DFT results

Ba2HFI2 [P-4m2], 1/1 superlattice; PET-MAD-S 1.6 (machine-learned potential); shear modulus (Hill average) 15.68 GPa; Young's modulus (Hill average) 39.52 GPa; highest zone-centre vibration of the computed cell 759.5 cm⁻¹; Poisson's ratio (Hill average) 0.261; longitudinal speed of sound in a polycrystal 3.043 km/s; transverse speed of sound in a polycrystal 1.732 km/s
Sc4CoZnAlGa [R-3m], 2/2 superlattice; SevenNet-0 (machine-learned potential); shear modulus (Hill average) 19.57 GPa; Young's modulus (Hill average) 54.15 GPa; elastic constant C11 107.7 GPa; elastic constant C12 64.35 GPa; elastic constant C13 59.12 GPa; elastic constant C33 118.0 GPa
Pd6AlIn [Fm-3m], 1/1 superlattice; PET-OMat-S (machine-learned potential); shear modulus (Hill average) 37.43 GPa; Young's modulus (Hill average) 103.3 GPa; Poisson's ratio (Hill average) 0.381; longitudinal speed of sound in a polycrystal 4.335 km/s; transverse speed of sound in a polycrystal 1.904 km/s; elastic Debye temperature 255.6 K
Cs2AuCuSe2 [C2/m]; PET-OMat-S+D3(BJ) (machine-learned potential); shear modulus (Hill average) 5.53 GPa; Young's modulus (Hill average) 14.84 GPa; Poisson's ratio (Hill average) 0.343; longitudinal speed of sound in a polycrystal 2.124 km/s; transverse speed of sound in a polycrystal 1.039 km/s; elastic Debye temperature 104.3 K
Co2Cu3Pd3 [Pmmm], 1 + 1 superlattice; EAM (force field) (remark: doubtful: it relaxed to a cell whose proportions differ from the given one's by over 8%); shear modulus (Hill average) 46.52 GPa; Young's modulus (Hill average) 126.3 GPa; Poisson's ratio (Hill average) 0.358; longitudinal speed of sound in a polycrystal 4.562 km/s; transverse speed of sound in a polycrystal 2.148 km/s; elastic Debye temperature 306.7 K
Fe2Co4ZnSi [P4/nmm], 2/2 superlattice; PBEsol; shear modulus (Hill average) 101.8 GPa; Young's modulus (Hill average) 265.0 GPa; Poisson's ratio (Hill average) 0.302; longitudinal speed of sound in a polycrystal 6.522 km/s; transverse speed of sound in a polycrystal 3.475 km/s; elastic Debye temperature 522.0 K
PtMg3 [Pm-3m]; PET-OMat-S (machine-learned potential); shear modulus (Hill average) 32.17 GPa; Young's modulus (Hill average) 83.29 GPa; elastic constant C11 86.96 GPa; elastic constant C12 57.87 GPa; elastic constant C44 54.29 GPa; highest zone-centre vibration of the computed cell 326.3 cm⁻¹
MnRuAs2P2 [P2/m], 1 + 1 superlattice; PET-OMat-S (machine-learned potential); shear modulus (Hill average) 97.37 GPa; Young's modulus (Hill average) 244.3 GPa; highest zone-centre vibration of the computed cell 409.4 cm⁻¹; Poisson's ratio (Hill average) 0.255; longitudinal speed of sound in a polycrystal 6.647 km/s; transverse speed of sound in a polycrystal 3.813 km/s